Compound	Symmetry	Case	Method	Isotropic part of the nitrogen-14 hyperfine tensor [MHz]	Dipolar hyperfine coupling T of ¹⁴N (A∥ = A_iso + 2T) [MHz]	¹⁴N nuclear quadrupole coupling constant [MHz]	η	Site spin magnetisation (Voronoi-cell integration) [electrons]	s-orbital spin population in the atom's PAW sphere [electrons]
beta-Si3N4	P63/m	Cr on Si's site, charge 0, spin 1, about Cs symmetry, nucleus: N with 2 Si at 1.71 to 1.72 Å and 1 Cr at 1.84 Å, 1.84 Å from the atom with the most spin, mean of 2 alike	HSE06 hybrid DFT	-4.42	1.02	-1.71	0.09	0.020	-0.003